Calculated properties

According to r2SCAN+D3(BJ)-ATM, N4 Nb2 Ta1 Ti1 [P4mm, no. 99] has a DOS near EF (about ±0.2 eV) of 0.422 states/eV per atom.
At the DFT (LDA) level, a Ga1 Ni2 Sc3(110) slab [P4/mmm, no. 123] (4.5 Å thick layer) (remark: doubtful) shows a DOS near EF (about ±0.2 eV) of 0.880 states/eV per atom.